First-principles data

- zincite (zinc monoxide), substitutional Sb on the Zn site (Sb_Zn), spin magnetic moments of 1 and 0 μB in charge states +2 and +1, respectively: DFT-HSE06 (remark: one charge is never the lowest (negative U); such values missed their lab check) luminescence band width at 0 K for capture of an electron by the defect with charge +2 0.32 eV
- Rh in place of one Zr atom 1.1 Å below the Si-terminated ZrSi2(021) surface, axes c < a < b: rev-vdW-DF2 (remark: this method missed its lab check on pure metals) formation energy of substitutional Rh on the Zr site (referenced to the elemental solids) 1.06 eV, E_segr from a like site at 4.6 Å depth to this site (negative if exothermic) -1.39 eV
- indium gallium oxide (amorphous, 1 In per 1 Ga), O atom (bonded to 1 In and 2 Ga; 3.63 Å from the defect) at interstitial H (charge +1; as a hydroxyl; nearest metals Ga at 2.4 Å, Ga at 2.7 Å, In at 2.8 Å, In at 2.8 Å and In at 2.8 Å): DFT-r2SCAN (remark: not checked against measurements; a learned potential made the glass; without the cell's charged background, about 0.2 eV higher per unit of positive charge; with the core hole its sign may differ) O 1s BE shift (initial state only) vs. mean O BE of the defect-free film -0.33 eV, initial-state O 1s core-level binding energy shift relative to the same atom in the defect-free structure 0.15 eV
- amorphous SiO2 with 4.1 OH per nm², C atom (in a molecule with no bond to the surface; bonded to 3 H and N) of intact adsorbed HNEtMe, coverage 0.69 per nm²: HSE06 ΔSCF on r²SCAN+rVV10 geometries (remark: not checked against measurements; one small patch, and a learned potential made the glass; the surface is metastable, as it has a lower form; at best metastable, as a reacted form is lower) core-level C 1s binding-energy shift (relative to C bonded to 3 H and N in gaseous HNEtMe) 0.11 eV
- hafnium zirconate (HfZrO4) (Pc, monoclinic), Mg–vacancy defect pair (Mg_Hf–V_O), O site, CN = 2 Hf + 1 Zr, ⟨d⟩ = 2.11 Å, M = 1 μB (q = -1) and 0 μB (q = -2), metastable geometry for q = -2: DFT-r2SCAN (remark: the host also self-traps holes; such values missed their lab check) PL FWHM (0 K, hole capture, initial charge -2) 0.48 eV
- amorphous InGa3Zn2O8 capped with amorphous Al2O3, O atom (bonded to 2 Al at 1.77 to 1.78 Å and 1 Ga at 1.83 Å; 2.4 Å from the defect's centre; 0.2 Å into the amorphous Al2O3 from the interface) at an O vacancy (charge 0; 1.9 Å into the amorphous Al2O3 from the interface) in a stack: PBEsol ΔSCF on HSE06 geometries (remark: atoms' shifts narrowly missed their lab check; one small model of the interface) O 1s BE shift (reference: mean peak position inside the amorphous Al2O3, defect absent) -0.04 eV, O 1s initial-state shift with respect to the average binding energy in the interior of the amorphous Al2O3 without the defect 0.32 eV, O 1s binding energy shift arising from final-state effects, relative to the average line inside the amorphous Al2O3 in the absence of the defect -0.36 eV
- In2O3 in the amorphous state, O atom (bonded to 4 In; 2.69 Å from the defect) at an O vacancy holding one H (charge +1; as H on metal; the missing O was bonded to 4 In; nearest metals In at 2.1 Å, In at 2.1 Å, In at 2.4 Å, In at 2.5 Å and In at 3.5 Å): HSE06 on r²SCAN geometries (remark: such values missed their lab check; a learned potential made the glass) ¹⁷O quadrupolar coupling constant C_Q -1.92 MHz
- B out-diffusion at the Ni/Si-terminated NiSi(010) surface, with b < a < c, B loading of 1.7 atoms/nm², from the most stable site in the first 2.15 Å beneath the surface out to the most stable surface site: r²SCAN+rVV10 + harmonic transition-state theory on rescaled rev-vdW-DF2 geometries and vibrations (remark: not checked against measurements; a host atom moved far off its site; metastable, as a structure with a displaced host atom lies over 1 eV lower) base-10 logarithm of the rate constant in s⁻¹ at 200 °C 8.5, base-10 logarithm of the rate constant in s⁻¹ at 300 °C 9.4, base-10 logarithm of the rate constant in s⁻¹ at 400 °C 9.9
- hydrogen-covered germanium (001) 2×1 surface, reaction GaCl3(g) + H* → GaCl2* + HCl(g) (exchange with a surface group; the two bonds swap partners) at a surface Sn atom next to Ge, surface cell area 2.56 nm²: ωB97M-V//r²SCAN+rVV10 (remark: not checked against measurements) adsorption energy before reaction (negative if bound) -0.89 eV, reaction energy from separated reactants to separated products -0.08 eV, reaction energy excluding product desorption (separated reactants to adsorbed products) -0.40 eV, desorption energy E_des (gaseous product) 0.32 eV
- third TS in the Si-N bond-breaking reaction between HF2⁻(aq) and the SiCN model cluster SiF3-NHCH3, 3 further explicit waters, etchant at 1 mol/L, associative path; at this point: Si-F forms: B3LYP-D4/C-PCM Si–N distance to the leaving group 1.915 Å, magnitude of the unstable-mode frequency 67 1/cm, bond-forming Si–F distance 3.086 Å, ∠(incoming group···central atom–leaving group) 88 degrees
- Si/Ce co-doped tetragonal ZrO2 (P42/nmc) with 3.12% Si and 3.12% Ce on the cation sites, unstressed, disorder represented by a single Zr30SiCeO64 quasirandom cell: HSE06 on r²SCAN+rVV10 geometries (remark: not checked against measurements) calculated bandgap (counting any defect levels) 4.18 eV
- 2×1-reconstructed 3C-SiC(001) surface, otherwise fully H-terminated, reaction C2H4(g) → C2H4* (addition to dangling bonds; one C atom bonds to the bare site) at a bare Si atom, H adsorbed on a neighbouring Si atom, 1.52 nm² slab cell: RPBE//r²SCAN+rVV10 (remark: not checked against measurements) adsorption energy before reaction (negative if bound) 0.13 eV, energy of reaction, from isolated reactants to product -0.09 eV
- Si-site Cu substitution at the coincidence interface joining tetragonal MoSi2(110) to Ti(0001), solute coverage 1 atom per 0.71 nm², 4:9 coincidence cell, 0.1° rotation, Ti strained 2.8% and 2.5%: DFT-PBEsol (remark: the same calculation in r2SCAN missed its lab check; an idealized interface, with no sites tried inside the Ti; a lower structure may exist; a lower, rearranged form isn't counted; the conductor would break within itself first) Rice-Wang ΔW_sep per solute, solute retained on the cleaved MoSi2 surface (< 0 embrittling) -0.85 eV
- clean (110)-oriented GaSb surface, reaction NH3(g) → NH2* + H* (dissociative adsorption; NH2 goes to the Ga atom and H to the Sb atom) at two bonded surface atoms (bare Ga and bare Sb), surface cell area 1.58 nm²: r²SCAN+rVV10 TS distance between the N and Ga atoms that become bonded 1.90 Å, TS distance between the H and Sb atoms that become bonded 1.89 Å, R(N-H) in the transition-state geometry, bond broken 1.59 Å, lower bound on the TS imaginary frequency 906 1/cm
- Mg3CdTe4 (P-43m), Bi on Cd's site, an ordered alloy: DFT-HSE06 highest stable defect charge state 1 e, lowest charge state that is stable -1 e
- interstitial H atom near the interface of a Si3N4 layer on Si(111), 5.8 Å into Si, measured from interface 1, 2 Si bonds (q = +1), 1 Si bonds (q = -1): HISS (remark: one site in one model; the same calculation in HSE06 missed its lab check) Hubbard U of the defect level, U_eff, with q = 0 as the middle charge state -0.05 eV
- Si(100)(2×1) with two H atoms per dimer (one on each Si), etch step (*Si)2(*SiH)SiH → the surface without it + SiH2(g) (SiH2 leaving, with its neighbour's H), 1.18 nm² supercell: r²SCAN+rVV10 (remark: this method missed its lab check on barriers; for the first to leave a perfect terrace; the products lie above the transition state; the saddle covers only part of the step) reaction barrier 2.78 eV, effective activation energy E_a,eff (largest rise from any state to any subsequent state, desorption included) 6.85 eV
- amorphous oxide with a metal composition of In:Ga:Zn = 1:3:2, Ga atom (bonded to 4 O; 3.08 Å from the defect) at an O vacancy holding two H (charge 0; as two H on metals; the missing O was bonded to 2 Ga and 2 Zn; nearest metals Zn at 1.9 Å, Ga at 2.0 Å, Ga at 2.1 Å, Zn at 2.4 Å and Zn at 3.4 Å): DFT-r2SCAN (remark: such values missed their lab check; a learned potential made the glass) ⁷¹Ga quadrupolar coupling constant C_Q 14.4 MHz, electric-field-gradient (EFG) asymmetry η 0.30
- beta-Ga2O3 (C2/m), Ca on Ga's site next to Mg on Ga's site, in its lowest form at each charge: DFT-HSE06 (remark: the pair may not be bound; the supercell may bias an open shell's anisotropy; its two charges lie on unlike sites or axes; a charge isn't stable at this strain; not checked against measurements) defect level E(0/-1) − E_v, (001) biaxial strain of +2% 1.180 eV
- solid Fe(C9H10BN6)2 (C9H10BN6 has SMILES c1cnn([BH-](n2cccn2)n2cccn2)c1), molecular crystal, space group P21/c, 4 formula units per primitive cell: PBE0-D4//rev-vdW-DF2 (remark: the same calculation in rev-vdW-DF2 missed its lab check on differences between like compounds) energy of sublimation in the static-lattice approximation 135.7 kJ mol⁻¹, approximate solid-to-gas enthalpy change at 298 K (static energy change − 2RT) 130.8 kJ mol⁻¹, D4 contribution to ΔE_sub (static) 161.3 kJ mol⁻¹
- hydroxylated monoclinic HfO2(-111) slab carrying 2.3 terminal OH groups, 2.3 bridging OH groups and 2.3 H2O molecules per square nanometer of surface, surface O atom (bonded to 2 H and Hf; accepting an H bond from O, donating an H bond to N, donating an H bond to O; 0.3 Å below the adsorbate-free surface's top heavy atom) beside reacted Hf(NMe2)4 (split into C6H19HfN3 (with H from the slab, on Hf and O) and C2H7N (with H from the slab, with no bond to the surface)), adsorption density 0.76 nm⁻²: r²SCAN ΔSCF on r²SCAN+rVV10 geometries (remark: its lab check passed, but had no case like this; other products may be lower) BE(O 1s) relative to E_vac of the surface prior to adsorption (single-line experimental calibration) 537.49 eV, oxygen 1s core-electron binding energy shift (ΔCEBE) from the same level in the substrate 2.75 eV, initial-state component of the O 1s binding energy shift with respect to the substrate line 1.54 eV, O 1s XPS shift due to final-state effects, measured from the substrate's own peak 1.21 eV
- otherwise unpassivated GaN(11-20) surface, reaction H2(g) + C2H5* → H* + C2H6(g) (exchange with a surface group; the molecule's H atom bonds to the surface group's C atom, and the rest of the molecule stays on the surface) at a surface Ga atom, H adsorbed on a neighbouring N atom, 1.14 nm² slab cell: transition-state theory on ωB97M-V//r²SCAN+rVV10 (remark: not checked against measurements) decadic logarithm of the rate per available site in 1/s, from the gas phase over the barrier, at 1 Torr and 700 °C -3.1, decadic logarithm of the rate per available site in 1/s, from the gas phase over the barrier, at 1 Torr and 900 °C -2.0, decadic logarithm of the rate per available site in 1/s, from the gas phase over the barrier, at 1 Torr and 1100 °C -1.2
- fluorine-terminated germanium (110) with one Ge-F bond per top-layer atom, etch step (*Ge)(*GeF)GeF2 + HF(g) → (*Ge)GeF3 + *GeHF (HF breaking the Ge-Ge chain bond; once the site has reacted with 1 F2), 1.36 nm² supercell: transition-state theory on HSE06-D3(BJ)//r²SCAN+rVV10 (remark: r2SCAN+rVV10 missed its lab check on barriers) log base 10 of the number of barrier crossings per second per open site from the gas at 25 °C and 1 Torr -17.6, log base 10 of the number of barrier crossings per second per open site from the gas at 250 °C and 1 Torr -8.6, log base 10 of the number of barrier crossings per second per open site from the gas at 600 °C and 1 Torr -3.8, log₁₀ of the surface reaction rate constant k (s⁻¹) from the adsorbed state at 25 °C -12.7, log₁₀ of the surface reaction rate constant k (s⁻¹) from the adsorbed state at 250 °C -1.7, log₁₀ of the surface reaction rate constant k (s⁻¹) from the adsorbed state at 600 °C 4.2
- regular Si-Si bond with added S near the interface of SiO2 on Si0.75Ge0.25(001) strained to Si, located in Si0.75Ge0.25, interface 1 at a distance of 1.6 Å: DFT-HSE06 (remark: one site in one model; shallow levels aren't counted) thermodynamically stable charge state for all Fermi levels in the Si0.75Ge0.25 gap 0.00 e
- loss of one H atom from adsorbed CH3OH to the Mo(110) surface, leaving CH3O* and H*, at a PF3 precoverage of 3.6 per nm², 1.12 nm² surface supercell: RPBE//rev-vdW-DF2 activation barrier relative to the adsorbed reactant 0.42 eV, transition-state energy relative to the separately adsorbed products 1.65 eV, transition-state energy relative to that on the clean surface, both referenced to the gas phase -0.14 eV
- amorphous oxide with a metal composition of In:Ga:Zn = 1:1:2, O atom (of a hydroxyl; neighbours Zn at 1.90 Å (which has 4 O), Zn at 2.06 Å (4 O), In at 2.32 Å (6 O); H at 1.008 Å; 1.01 Å from the defect) at interstitial H (charge +1; as a hydroxyl; nearest metals Zn at 2.4 Å, Zn at 2.6 Å, Zn at 2.8 Å, Ga at 2.9 Å and In at 3.0 Å): LAK ΔSCF on r²SCAN geometries (remark: a learned potential made the glass; includes a lasting rearrangement of the glass; without the cell's charged background, about 0.2 eV higher per unit of positive charge) O 1s BE shift vs. mean O BE of the defect-free film 1.59 eV
- interstitial H near the interface of amorphous Al2O3 on monolayer WSe2, 0.4 Å into the monolayer WSe2 from interface 2, bonded to 1 O at charge +1, bonded to 1 Al at charge -1: HSE06+D3(BJ) (remark: one site in one model; one charge is only metastable; includes a wider rearrangement of the stack; not converged with the cell's size; its depth differs with its charge; this method missed its lab check) ε(+1/0) − E_VBM (monolayer WSe2) 2.67 eV, trap depth ε(+1/0) below the monolayer WSe2 CBM -0.93 eV, (+1/0) charge transition level above the a-Al2O3 VBM 4.87 eV, E_C − E_t (+1/0, a-Al2O3) 0.56 eV
- Al3Ni2 (P-3m1, trigonal), interstitial I (I_i) diffusion, kick-out configuration with I in place of Al at the energy minimum, transport along the fastest axis [001]: r²SCAN+rVV10 + harmonic transition-state theory on rescaled r²SCAN geometries and vibrations (remark: not checked against measurements; the lowest interstitial has a host atom off its site, which may take a high barrier to reach; in the undisturbed crystal it would dissolve less, bind to vacancies much more strongly and perhaps move faster; one saddle of the network is mostly a move of host atoms, with an assumed prefactor; most of the impurity would be trapped at vacancies, so a measured diffusivity would be lower; reaching this path from the most stable site may cost more) log10 of the diffusion coefficient in m²/s at 100 °C -27.4, log10 of the diffusion coefficient in m²/s at 400 °C -18.5, log10 of the diffusion coefficient in m²/s at 800 °C -14.3, Arrhenius activation energy E_a of diffusion at 400 °C 1.48 eV, log10 D_0 (D_0 in m²/s, T = 400 °C) -7.3
- Ga at an Ti site in a-TiSi, averaged over the different sites: RPBE on r²SCAN geometries (remark: not checked against measurements; a learned potential made the glass; some hops end in hardly any well; some hops differ from the host atom's; only 2 sites gave a value; sites were chosen for an easy hop of the host's atom) vacancy-hop activation energy relative to Ti self-diffusion (migration barrier difference minus binding energy) -0.46 eV
- gallium zinc oxide (amorphous, 1 Ga per 2 Zn), O atom (bonded to 1 Ga and 2 Zn; 2.94 Å from the defect) at an O vacancy holding two H (charge +2; as one H on metal and a hydroxyl; the missing O was bonded to 1 Ga and 3 Zn; nearest metals Ga at 1.7 Å, Zn at 2.3 Å, Zn at 2.8 Å, Zn at 3.0 Å and Zn at 3.4 Å): LAK on r²SCAN geometries (remark: such values missed their lab check; a learned potential made the glass) ¹⁷O quadrupolar coupling constant C_Q 4.35 MHz
- loss of one H atom from adsorbed CH3CH(CH3)OH to the Ir(111) surface, leaving CH3CH(CH3)O* and H*, at a CH2CHCH2 precoverage of 2.9 per nm², 1.03 nm² surface supercell: optB88-vdW//rev-vdW-DF2 (remark: the same calculation in rev-vdW-DF2 missed its lab check on clean surfaces' barriers) transition-state energy relative to that on the clean surface, both referenced to the gas phase 0.12 eV
- In–O bond cleavage in In(OH)2(H2O)-OIn(OH)2(H2O) (a cluster model of In2O3) by HF2⁻ in aqueous solution, 3 extra explicit H2O, [etchant] = 1 M, incoming ligand coordinates to the metal first: PBE0-D3(BJ)/SMD//B3LYP-D4 (remark: this method missed its lab check; the change with temperature is unreliable; the metal has fewer neighbors than in many solids, so may react far more easily than its film; the metal may hold too few waters; ωB97M-V's barriers on metals are below measured ones; forms with a further bridge, which can be much lower, were left out) log10 of the Eyring rate constant per bond (s⁻¹) at 80 °C and 1 M etchant 7.4